DFT results

Zr(NEt2)4 adsorbed on bare Cu(111) (coverage 0.67 per nm², intact) was studied in r2SCAN+rVV10, where its substrate deformation energy E_def,sub equals 0.01 eV, its E_def(adsorbate) equals 0.36 eV, its interaction energy (E_int) of the distorted fragments, adsorbate and surface equals -2.09 eV and its change in nonlocal dispersion energy on adsorption equals -1.26 eV.

Within r2SCAN+rVV10, Ta(NtBu)(NEt2)3 adsorbed on Si(111), with one H on each top Si atom (adsorbed as the whole molecule, 0.65 per square nanometre) is found to have a substrate deformation energy E_def,sub of 0.01 eV, an E_def(adsorbate) of 0.03 eV, an interaction energy (E_int) of the distorted fragments, adsorbate and surface of -0.73 eV and a change in nonlocal dispersion energy on adsorption of -0.66 eV.

Within r2SCAN+rVV10, HBr adsorbed on TiN(111), with a full layer of O in the places of the next N (coverage 1.08 per nm², intact) (remark: an idealized termination) is found to have a substrate deformation energy E_def,sub of 0.01 eV, an E_def(adsorbate) of 0.00 eV, an interaction energy (E_int) of the distorted fragments, adsorbate and surface of -0.21 eV, a change in nonlocal dispersion energy on adsorption of -0.12 eV, a ΔE_ZPE on adsorption of 0.03 eV and a top harmonic vibrational wavenumber of the adsorbate of 2516 cm^-1.

Within r2SCAN+rVV10, SiPh(OMe)3 adsorbed on dried amorphous SiO2, with strained, exposed Si and 1.4 free OH per nm² (adsorbed as the whole molecule, 0.69 per square nanometre) (remark: one small patch, and a learned potential made the glass; the surface is metastable, as it has a lower form; at best metastable, as a reacted form is lower in r2SCAN+rVV10) is found to have a substrate deformation energy E_def,sub of 1.00 eV, an E_def(adsorbate) of 0.33 eV, an interaction energy (E_int) of the distorted fragments, adsorbate and surface of -3.11 eV and a change in nonlocal dispersion energy on adsorption of -0.59 eV.

a chlorotrimethylsilane molecule adsorbed on the clean (10-10) face of GaN (adsorbed as the whole molecule, 1.01 per square nanometre) was studied in r2SCAN+rVV10 (remark: at best metastable, as a reacted form is lower in r2SCAN+rVV10), where its substrate deformation energy E_def,sub equals 0.07 eV, its E_def(adsorbate) equals 0.07 eV, its interaction energy (E_int) of the distorted fragments, adsorbate and surface equals -1.05 eV and its change in nonlocal dispersion energy on adsorption equals -0.36 eV.

Within r2SCAN+rVV10, BH3 bound to hydroxylated α-Al2O3(0001), areal density of bridging OH 15.3/nm² (adsorbed as the whole molecule, 0.73 per square nanometre) is found to have a substrate deformation energy E_def,sub of 0.32 eV, an E_def(adsorbate) of 0.84 eV, an interaction energy (E_int) of the distorted fragments, adsorbate and surface of -2.86 eV, a change in nonlocal dispersion energy on adsorption of -0.16 eV, a ΔE_ZPE on adsorption of 0.15 eV and a top harmonic vibrational wavenumber of the adsorbate of 2450 cm^-1.

GeH4 adsorbed on chlorinated m-HfO2(-111) (2.3 nm⁻² terminal Cl, 6.9 nm⁻² bridging Cl) (adsorbed as the whole molecule, 0.76 per square nanometre) was studied in r2SCAN+rVV10, where its substrate deformation energy E_def,sub equals 0.00 eV, its E_def(adsorbate) equals 0.00 eV, its interaction energy (E_int) of the distorted fragments, adsorbate and surface equals -0.19 eV, its change in nonlocal dispersion energy on adsorption equals -0.13 eV, its ΔE_ZPE on adsorption equals 0.02 eV and its top harmonic vibrational wavenumber of the adsorbate equals 2180 cm^-1.

tBuOH adsorbed on β-Si3N4(0001) with 6.0 NH2 and 6.0 NH per nm² (adsorbed as the whole molecule, 0.67 per square nanometre) was studied in r2SCAN+rVV10, where its substrate deformation energy E_def,sub equals 0.41 eV, its E_def(adsorbate) equals 0.03 eV, its interaction energy (E_int) of the distorted fragments, adsorbate and surface equals -1.07 eV and its change in nonlocal dispersion energy on adsorption equals -0.32 eV.

Within r2SCAN+rVV10, SiMe3(NHSiMe3) adsorbed on hydroxylated wurtzite ZnO(10-10), with 3.0 terminal OH, 3.0 bridging OH and 3.0 H2O per nm² (adsorbed as the whole molecule, 0.75 per square nanometre) is found to have a substrate deformation energy E_def,sub of 0.05 eV, an E_def(adsorbate) of 0.04 eV, an interaction energy (E_int) of the distorted fragments, adsorbate and surface of -1.06 eV and a change in nonlocal dispersion energy on adsorption of -0.53 eV.

Within r2SCAN+rVV10, SiMe3(NMe2) adsorbed on bare C54-TiSi2(001) (adsorbed as the whole molecule, 0.64 per square nanometre) (remark: the thin slab distorts; the surface is metastable, as it has a lower form; a bond of the surface opens) is found to have a substrate deformation energy E_def,sub of 0.31 eV, an E_def(adsorbate) of 0.38 eV, an interaction energy (E_int) of the distorted fragments, adsorbate and surface of -1.82 eV and a change in nonlocal dispersion energy on adsorption of -0.52 eV.

Within r2SCAN+rVV10, the NH3/β-Ga2O3(010) adsorption system, bare surface (adsorbed as the whole molecule, 0.73 per square nanometre) (remark: the surface is metastable, as it has a lower form) is found to have a substrate deformation energy E_def,sub of 0.37 eV, an E_def(adsorbate) of 0.03 eV, an interaction energy (E_int) of the distorted fragments, adsorbate and surface of -2.41 eV, a change in nonlocal dispersion energy on adsorption of -0.14 eV, a ΔE_ZPE on adsorption of 0.13 eV and a top harmonic vibrational wavenumber of the adsorbate of 3576 cm^-1.

Within r2SCAN+rVV10, B2H6 on 4H-polytype SiC(0001) whose top Si atoms each carry one H (adsorbed as the whole molecule, 1.02 per square nanometre) is found to have a substrate deformation energy E_def,sub of 0.00 eV, an E_def(adsorbate) of 0.00 eV, an interaction energy (E_int) of the distorted fragments, adsorbate and surface of -0.16 eV and a change in nonlocal dispersion energy on adsorption of -0.13 eV.

WF6 adsorbed on Ru(0001)-(2×2)-O with 0.25 ML O in hcp hollows (adsorbed as the whole molecule, 0.99 per square nanometre) was studied in r2SCAN+rVV10 (remark: partly dissociated, with a bond stretched by over 18%; a bond of the surface opens), where its substrate deformation energy E_def,sub equals 2.54 eV, its E_def(adsorbate) equals 5.11 eV, its interaction energy (E_int) of the distorted fragments, adsorbate and surface equals -8.58 eV and its change in nonlocal dispersion energy on adsorption equals -0.44 eV.

Within r2SCAN+rVV10, clean NiAl(110) with adsorbed SiH2I2 (adsorbed as the whole molecule, 1.08 per square nanometre) (remark: partly dissociated, with a bond stretched by over 18%) is found to have a substrate deformation energy E_def,sub of 0.59 eV, an E_def(adsorbate) of 3.66 eV, an interaction energy (E_int) of the distorted fragments, adsorbate and surface of -6.41 eV, a change in nonlocal dispersion energy on adsorption of -0.61 eV, a ΔE_ZPE on adsorption of -0.02 eV and a top harmonic vibrational wavenumber of the adsorbate of 2144 cm^-1.